Computed values

- amorphous InGaZnO4 of low density (5.53 g/cm³), O atom (bonded to 1 In, 1 Ga and 2 Zn; 2.72 Å from the defect) at interstitial H (charge +1; as a hydroxyl; nearest metals In at 2.6 Å, In at 2.7 Å, Zn at 2.8 Å, Zn at 3.0 Å and In at 3.1 Å): r2SCAN (remark: such values missed their lab check; a learned potential made the glass; the sign means little, as η is near 1) quadrupole coupling C_Q of ¹⁷O -1.59 MHz, field-gradient asymmetry η 0.99